formula & symmetry & functional & average DOS within approximately ±0.2 eV of the Fermi level [states/eV per atom] & Voigt–Reuss–Hill shear modulus [GPa] & VRH Young's modulus [GPa] & stiffness matrix element C11 [GPa] & stiffness matrix element C12 [GPa] & stiffness matrix element C13 [GPa] \\
\hline
Ta$_{2}$NbP$_{3}$ & P$\bar{3}$m1, no. 164 & DFT (PBEsol) & 0.658 & 84.85 & 222.0 & 304.5 & 111.3 & 163.6 \\